First-principles data

When one excess Mo atom in hydrogenated a-SiCN at 39 at.% H (charge state 0, averaged over cells) is calculated with r2SCAN (remark: the glass is a bond-switching model; an electronic state is unsure; a saddle is unconfirmed; charge or spin leaves the guest in some cells), the Bader charge of Mo (at the transition state of migration) is 0.91 e, the net spin moment (at the transition state of migration) is 2 μB, the distance from Mo to its nearest atom (at the transition state of migration) is 1.67 Å and the strain energy of the glass (at the transition state of migration) is 8.51 eV.

When a Ga atom (bonded to 4 O; 2.99 Å from the defect) at an O vacancy holding one H (charge -1; as H on metal; the missing O was bonded to 1 In and 2 Zn; nearest metals Zn at 1.9 Å, In at 2.2 Å, Zn at 2.4 Å, Ga at 3.0 Å and Zn at 3.5 Å) in InGaZnO4 in the amorphous phase is calculated with LAK on r2SCAN geometries (remark: such values missed their lab check; a learned potential made the glass; metals trap two of the electrons, and in HSE06 such forms are almost never as stable as charge +1), the quadrupole coupling C_Q of ⁷¹Ga is 15.6 MHz.

When vacancy-compensated Lu-doped Pca2₁ Hf0.5Zr0.5O2, Lu on 12.5% of cation sites and vacancies on 3.12% of O sites (stress-free, one Hf14Zr14Lu4O62 SQS, monodomain, 1 = long axis, 3 = polarization direction with fluorite as the nonpolar reference) is calculated with r2SCAN (remark: not checked against measurements), the piezoelectric constant d31 is 1.4 pm/V, the piezoelectric constant d32 is -3.2 pm/V, the piezoelectric constant d15 is 2.9 pm/V and the piezoelectric constant d24 is 9.9 pm/V.

When substitutional Ce_Hf defect at the (100) 180° domain wall of Pca2_1 Hf0.5Zr0.5O2 (with the tetragonal pattern reversed and the polar layers in register, cations ordered in planes that alternate along c, charge 0, defect at (0, 0, 0) of the non-polar parent's cell, one defect per 51 Å² of wall) is calculated with r2SCAN on r2SCAN+rVV10 geometries (remark: not checked against measurements; the wall slides freely from some places), the binding energy to the wall (positive if they attract) is 0.255 eV.

When O in an interstitial site at the Al3Sc(111)–Ru(0001) coincidence boundary (Γ = 1/0.87 atoms/nm², 3:13 interface supercell, twisted by 16.1°, Ru lattice strained 2.7% and 2.7%) is calculated with r2SCAN (remark: not checked against measurements; an idealized interface, with no sites tried inside the Ru), the segregation energy from an interstitial site in bulk Al3Sc (negative if bound) (most stable site) is -0.55 eV.

We ran ωB97M-V/SMD//B3LYP-D4 on HF attack on a Si(OH)3-OSiH3 cluster representing SiO2 with Si–O bond rupture in aqueous medium (associative pathway, 6 additional explicit waters, etchant concentration 1 mol/L) (remark: this method missed its lab check) and found that its gas-phase electronic part of the Gibbs energy barrier at 25 °C is -38.7 kJ/mol, its continuum solvation part of the Gibbs energy barrier at 25 °C is 10.5 kJ/mol, its zero-point part of the Gibbs energy barrier at 25 °C is 22.3 kJ/mol, its thermal enthalpy part of the Gibbs energy barrier at 25 °C is -6.1 kJ/mol and its entropic (-TΔS) part of the Gibbs energy barrier at 25 °C is 68.1 kJ/mol.

We ran r2SCAN on an O vacancy in amorphous In-Ga-Zn oxide (In:Ga:Zn = 2:3:1) (174-atom sample no. 2, Fermi level at the conduction band minimum, against ½O2) (remark: a learned potential made the glass; not checked against measurements; corrected for the glass's own relaxation) and found that its lowest formation energy plus long-range migration barrier (charge +2) is 3.43 eV.

When aluminum-site yttrium in AlN (aluminium nitride) (charge 0, atom: N with 4 Al at 1.92 to 1.95 Å and 1 Y at 2.92 Å, 2.9 Å from the defect) is calculated with r2SCAN ΔSCF (remark: such values missed their lab check), the core-level N 1s binding-energy shift (relative to the perfect crystal) is 0.31 eV, the initial-state part of the N 1s shift (relative to the perfect crystal) is 0.46 eV and the final-state (screening) part of the N 1s shift (relative to the perfect crystal) is -0.15 eV.

When the (111) nanotwin three interplanar spacings thick in GaSb (gallium(III) antimonide) (F-43m, cubic) (both boundaries taken together, periodic images 53 Å apart) is calculated with HSE06 on r2SCAN geometries (remark: not checked against measurements; a shift away from the gap comes only from the repetition), the calculated band gap narrowing is -0.001 eV, the valence band edge relative to the perfect crystal's is 0.011 eV and the conduction band edge relative to the perfect crystal's is 0.012 eV.

We ran DD-r2SCAN on hydrogen at an interstitial site in beta-trisilicon tetranitride (P63/m, hexagonal) (lowest-energy configuration for each charge state) (remark: not checked against measurements) and found that its lowest principal value of the elastic dipole (positive if it expands the crystal) (charge -1, Fermi level at the valence band top) is 3.0 eV, its middle principal value of the elastic dipole (positive if it expands the crystal) (charge -1, Fermi level at the valence band top) is 4.9 eV and its highest principal value of the elastic dipole (positive if it expands the crystal) (charge -1, Fermi level at the valence band top) is 12.7 eV.

We ran r2SCAN + T-matrix and Boltzmann transport on Pd on Ge's site in zinc-blende GeSi (F-43m) (ordered model, neutral, 1e20 defects/cm³, 300 K, relaxation-time approximation) (remark: this method missed its lab check; rough, as its electronic state depends on the k-points; the real, disordered material conducts heat much less well; rough, as an atom is too loosely held to be harmonic) and found that its phonon frequency (below which 50% of the heat is carried) is 3.3 THz and its phonon mean free path (below which 50% of the heat is carried) is 35 nm.

When the transfer of one hydrogen atom from adsorbed CH2CH to the Mo/N-terminated β-Mo2N(001) surface to leave adsorbed CH2C is calculated with harmonic transition-state theory on RPBE//rev-vdW-DF2, the log10 of the forward rate constant in s⁻¹ (200 °C) is 13.0, the log10 of the forward rate constant in s⁻¹ (300 °C) is 13.1, the log10 of the forward rate constant in s⁻¹ (400 °C) is 13.1 and the log10 of the backward rate constant in s⁻¹ (300 °C, per site at unit coverages) is 7.0.

We ran PBEsol on TiO2 (rutile) (coherent (100) epitaxy on MoO2, film symmetry C2, undistorted rutile basis, one domain at 0 K with the strain frozen) (remark: the same calculation in r2SCAN+rVV10 missed its lab check; undoped rutile TiO2 comes out much too soft) and found that its mean static permittivity is 107, its static permittivity normal to the film is 69.3, its static permittivity along a is 69.3, its static permittivity along b is 95.7 and its static permittivity along c is 155.

We ran r2SCAN on a regular As-As bond with added 2 H near the interface of Al2O3 on As-terminated In0.5Ga0.5As(001) (1.2 Å beneath the top (001) surface of In0.5Ga0.5As, As-terminated, in contact with Al2O3, interface 1) (remark: one site in one model; includes a wider rearrangement of the stack; the same calculation in HSE06 missed its lab check) and found that its transition level above valence band of In0.5Ga0.5As (+2/0) is 0.15 eV.

We ran transition-state theory on ωB97M-V//r2SCAN+rVV10 on the reaction C2H3O2* + H* → AcOH at a full inhibitor layer of acetic acid (bound by AcOH + OH* → C2H3O2* + H2O; 5.4 per nm²) on a-Al2O3 (7.2 OH/nm²) (A = 1.11 nm² per cell) (remark: r2SCAN+rVV10 missed its lab check on layers' densities and losses; an unconfirmed saddle; one patch of a glass that a learned potential made; the slab has a lower form; with estimated vibrations) and found that its Arrhenius activation energy of the forward reaction (250 °C) is 1.83 eV, its log10 of the rate constant of the forward reaction in s⁻¹ (250 °C) is -4.1 and its log10 of the reverse rate constant in s⁻¹ (250 °C) is 9.0.

When zirconium-site germanium in monoclinic zirconium(IV) oxide (in the q = 0 charge state) is calculated with r2SCAN (remark: such values missed their lab check, which had only other elements), the initial-state Zr 3d binding-energy shift from the perfect crystal (one atom 3.7 Å from the defect's centre) is -0.19 eV and the initial-state Zr 3d binding-energy shift from the perfect crystal (one atom 3.8 Å from the defect's centre) is 0.25 eV.

We ran harmonic transition-state theory on r2SCAN+rVV10//rev-vdW-DF2 on C2H4* dissociation to 2 CH2* on Co(0001) (remark: the same calculation in rev-vdW-DF2 missed its lab check on barriers) and found that its log10 of the forward rate constant in s⁻¹ (200 °C) is 3.4, its log10 of the forward rate constant in s⁻¹ (300 °C) is 5.1, its log10 of the forward rate constant in s⁻¹ (400 °C) is 6.2, its log10 of the backward rate constant in s⁻¹ (300 °C, per site at unit coverages) is 10.9 and its log10 of the reaction probability per collision from the gas (300 °C) is -0.3.

We ran RPBE on rescaled rev-vdW-DF2 geometries on platinum replacing one host atom in the outermost plane of the rhodium (100) surface (remark: the same calculation in rev-vdW-DF2 missed its lab check on pure metals) and found that its substitution energy (Pt taken from solid Pt, Rh returned to solid Rh) is -0.39 eV and its segregation energy (from the like site 3.7 Å deep, negative if this site is favored) is -0.31 eV.

We ran r2SCAN+rVV10 on an antiparallel bilayer of HfS2 with its upper layer shifted 1/6 of the cell's long diagonal from AbC CbA stacking (sites lettered from the bottom, anions in capitals, AbC AcB is at 1/3) (remark: not checked against measurements) and found that its energy relative to AbC AcB stacking is 37.01 meV per unit cell, its interlayer spacing between the facing atomic planes is 3.368 Å and its electrostatic potential step (vacuum above minus below) is 8.3 mV.

When oxygen vacancy in amorphous In2O3 (sample average) is calculated with HSE06 (remark: a learned potential made the glass; not checked against measurements; the RPA puts such levels lower in energy; some of its traps are shallow in r2SCAN, and may ionise in a larger cell), the transition level below conduction band (+2/0, between each charge's most stable site) is -0.62 eV.

We ran LDA on tetragonal (P42/nmc) ZrO2 with Cd on 9.38% of the cation sites and compensating vacancies on 4.69% of the O sites (stress-free, one quasi-random Zr29Cd3O61 cell) (remark: the same calculation in r2SCAN+rVV10 missed its lab check) and found that its mean static permittivity (at fixed strain) is 33.5, its lowest principal static permittivity (at fixed strain) is 27.8, its middle principal static permittivity (at fixed strain) is 32.8 and its highest principal static permittivity (at fixed strain) is 40.0.

We ran r2SCAN on Mo on Al's site in NiAl (Pm-3m) (rich limits set by the pure elements or spontaneous vacancies, ignoring other compounds) (remark: not checked against measurements) and found that its solution energy (Ni-rich, Mo from bulk Mo) is 1.11 eV and its solution energy (Al-rich, Mo from bulk Mo) is 2.16 eV.

When the Ir⁻ + N2 channel in DEA to Ir(N2) in the gas phase is calculated with ωB97M-V//ωB97X-D3(BJ) (remark: not checked against measurements), the thermochemical threshold energy at 0 K is -0.58 eV.

We ran harmonic transition-state theory on RPBE//rev-vdW-DF2 on the reaction Ru(Me-amd)(CO)2* → Ru(Me-amd)(CO)* + CO* on Al-terminated RuAl(100) (Me-amd: N,N'-dimethylacetamidinate) (remark: the saddle has no imaginary mode on a rigid slab; the barrier may be too low, as DFT didn't follow the whole path) and found that its log10 of the forward rate constant in s⁻¹ (200 °C) is -1.5, its log10 of the forward rate constant in s⁻¹ (300 °C) is 1.0, its log10 of the forward rate constant in s⁻¹ (400 °C) is 2.8 and its log10 of the backward rate constant in s⁻¹ (300 °C, per site at unit coverages) is 3.4.

We ran rev-vdW-DF2 on the reaction Ni(Cp)* + H* → Ni* + CpH* on Ni(111) (remark: this method missed its lab check; a lower path, on which other bonds change too, may exist; only an estimate, as no saddle converged) and found that its activation barrier from the separately adsorbed reactants is 1.34 eV.

When a surface Mg atom (bonded to 5 O, and to O of the adsorbate; level with the adsorbate-free surface's top heavy atom) beside intact adsorbed H2O on bare, unpassivated (100) MgO (surface concentration Γ = 0.71 nm⁻²) is calculated with r2SCAN ΔSCF on r2SCAN+rVV10 geometries (remark: its calibration, in a metal, may not carry over), the core-level Mg 2p3/2 binding energy (from the vacuum level of the adsorbate-free surface, calibrated to one measured line) is 53.74 eV.

When Ir on Si's site in 4H-SiC (P63mc) (on the hexagonal site of Si, net spin 2 μB at charge -1 and 3 μB at charge -2) is calculated with HSE06 (remark: such values missed their lab check), the relaxation energy (charge -1, from the geometry of charge -2) is 0.28 eV, the Huang Rhys factor (charge -1, from the geometry of charge -2) is 3.9, the effective phonon energy (charge -1, along the -1/-2 configuration coordinate) is 62 meV, the relaxation energy (charge -2, from the geometry of charge -1) is 0.29 eV, the Huang Rhys factor (charge -2, from the geometry of charge -1) is 3.9 and the effective phonon energy (charge -2, along the -1/-2 configuration coordinate) is 63 meV.

When the gas-phase dissociative electron attachment e⁻ + SnHI2 → SnHI + I⁻ is calculated with PBE0-D3(BJ)//ωB97X-D3(BJ) (remark: not checked against measurements), the thermochemical threshold energy at 0 K is -1.47 eV.

We ran ωB97M-V//ωB97X-D3(BJ) on gaseous Ir(SiH3)(CO)2 (name: dicarbonyl(silyl)iridium) and found that its ground-state spin multiplicity is 1.

We ran ωB97X-D3(BJ) on gaseous TaI3⁻ (quartet, anion of: tantalum triiodide) and found that its zero-point energy is 0.040 eV.

When the reaction AlH2(N(CH3)3)* → AlH2* + N(CH3)3* on Al-terminated θ-CuAl2(001) is calculated with optB88-vdW//rev-vdW-DF2 (remark: the same calculation in rev-vdW-DF2 missed its lab check), the activation barrier from the adsorbed reactant is 0.77 eV.

We ran transition-state theory on r2SCAN+rVV10 on ZrCl4 adsorbed on a full inhibitor layer of aniline (bound by aniline → C6H6N* + ½ H2; 2.0 per nm²), less one molecule per cell, on bare W(110) (1.48 nm² cell, gas at 10 Pa) (remark: not checked against measurements; with estimated vibrations) and found that its log10 of the equilibrium fractional coverage by the intact molecule, ignoring reactions (250 °C) is 0.0.